Simulation summary

Ba4Zr3TiO12 in I4mm by r2SCAN meta-GGA => average QTAIM atomic volume of Ba 22.0 Å^3, average QTAIM atomic volume of Zr 9.8 Å^3, average QTAIM atomic volume of Ti 7.1 Å^3, average QTAIM atomic volume of O 13.5 Å^3
Ca2Ni3AlP4 in P-4m2 by r2SCAN meta-GGA => average QTAIM atomic volume of Ca 12.3 Å^3, average QTAIM atomic volume of Ni 12.9 Å^3, average QTAIM atomic volume of Al 5.9 Å^3, average QTAIM atomic volume of P 20.2 Å^3
SrCaSn6 in R-3m by r2SCAN meta-GGA => average QTAIM atomic volume of Sr 20.0 Å^3, average QTAIM atomic volume of Ca 15.4 Å^3, average QTAIM atomic volume of Sn 32.4 Å^3
AuKPSeS₂ in C2/m by r²SCAN+rVV10 => average QTAIM atomic volume of K 21.1 Å^3, average QTAIM atomic volume of Au 26.7 Å^3, average QTAIM atomic volume of P 12.5 Å^3, average QTAIM atomic volume of Se 34.0 Å^3, average QTAIM atomic volume of S 26.6 Å^3
Ca5Mg2Al in Pbam by r2SCAN meta-GGA => average QTAIM atomic volume of Ca 19.3 Å^3, average QTAIM atomic volume of Mg 53.1 Å^3, average QTAIM atomic volume of Al 58.2 Å^3
V5Al in Cmmm by r2SCAN meta-GGA => average QTAIM atomic volume of V 13.7 Å^3, average QTAIM atomic volume of Al 15.2 Å^3
VInO₄ in I4₁/amd by r2SCAN meta-GGA => average QTAIM atomic volume of In 11.0 Å^3, average QTAIM atomic volume of V 7.3 Å^3, average QTAIM atomic volume of O 13.8 Å^3
U₃CeTl₄S₁₂ in Im-3m by r²SCAN+rVV10 => average QTAIM atomic volume of Tl 32.4 Å^3, average QTAIM atomic volume of Ce 17.9 Å^3, average QTAIM atomic volume of U 17.7 Å^3, average QTAIM atomic volume of S 29.6 Å^3
In₄AgPd₃Ba₂ in P-4m2 by r2SCAN meta-GGA => average QTAIM atomic volume of Ba 27.2 Å^3, average QTAIM atomic volume of Pd 26.3 Å^3, average QTAIM atomic volume of Ag 24.0 Å^3, average QTAIM atomic volume of In 23.8 Å^3
Ba2EuNbO6 in Fm-3m by r2SCAN meta-GGA => average QTAIM atomic volume of Ba 23.6 Å^3, average QTAIM atomic volume of Eu 14.2 Å^3, average QTAIM atomic volume of Nb 8.7 Å^3, average QTAIM atomic volume of O 14.2 Å^3
PtMg₂Si₂ in C2/m by r2SCAN meta-GGA => average QTAIM atomic volume of Mg 6.2 Å^3, average QTAIM atomic volume of Pt 29.2 Å^3, average QTAIM atomic volume of Si 22.0 Å^3
CaCuSbTe3 in P21/m by r²SCAN+rVV10 => average QTAIM atomic volume of Ca 15.2 Å^3, average QTAIM atomic volume of Cu 15.2 Å^3, average QTAIM atomic volume of Sb 24.0 Å^3, average QTAIM atomic volume of Te 39.8 Å^3
CdHgTe₂ in Pbcn by r²SCAN+rVV10 => average QTAIM atomic volume of Hg 29.6 Å^3, average QTAIM atomic volume of Cd 23.2 Å^3, average QTAIM atomic volume of Te 39.8 Å^3
YTa6C3S6 in C2/m by r2SCAN meta-GGA => average QTAIM atomic volume of Y 15.0 Å^3, average QTAIM atomic volume of Ta 11.7 Å^3, average QTAIM atomic volume of C 11.8 Å^3, average QTAIM atomic volume of S 24.6 Å^3
NiAcSi₃ in I4mm by r2SCAN meta-GGA => average QTAIM atomic volume of Ac 22.4 Å^3, average QTAIM atomic volume of Ni 15.0 Å^3, average QTAIM atomic volume of Si 17.5 Å^3
Al₃LaBr₁₂ in P3₁21 by r²SCAN+rVV10 => average QTAIM atomic volume of La 21.1 Å^3, average QTAIM atomic volume of Al 5.3 Å^3, average QTAIM atomic volume of Br 41.3 Å^3
C13H19NO3 in P21 by r²SCAN+rVV10 => average QTAIM atomic volume of C 8.8 Å^3, average QTAIM atomic volume of H 6.0 Å^3, average QTAIM atomic volume of O 15.0 Å^3, average QTAIM atomic volume of N 9.7 Å^3
C₁₄H₁₈N₄O₂ in P-1 by r²SCAN+rVV10 => average QTAIM atomic volume of C 8.8 Å^3, average QTAIM atomic volume of H 6.8 Å^3, average QTAIM atomic volume of O 17.1 Å^3, average QTAIM atomic volume of N 11.4 Å^3
FeIr2Cu in C2/m by r2SCAN meta-GGA => average QTAIM atomic volume of Fe 10.1 Å^3, average QTAIM atomic volume of Ir 16.2 Å^3, average QTAIM atomic volume of Cu 10.7 Å^3
AlCr₃V in Cm by r2SCAN meta-GGA => average QTAIM atomic volume of V 12.2 Å^3, average QTAIM atomic volume of Cr 14.0 Å^3, average QTAIM atomic volume of Al 12.9 Å^3
PtNi₃CaB in P6/mmm by r2SCAN meta-GGA => average QTAIM atomic volume of Ca 12.2 Å^3, average QTAIM atomic volume of Ni 12.8 Å^3, average QTAIM atomic volume of Pt 20.3 Å^3, average QTAIM atomic volume of B 7.8 Å^3
C₁₉H₂₀Ru in P-1 by r²SCAN+rVV10 => average QTAIM atomic volume of Ru 15.1 Å^3, average QTAIM atomic volume of C 9.5 Å^3, average QTAIM atomic volume of H 6.8 Å^3
Zn₂Cu₃ in R-3m by r2SCAN meta-GGA => average QTAIM atomic volume of Cu 12.3 Å^3, average QTAIM atomic volume of Zn 12.3 Å^3
LaAg2 in P6/mmm by r2SCAN meta-GGA => average QTAIM atomic volume of La 23.7 Å^3, average QTAIM atomic volume of Ag 25.3 Å^3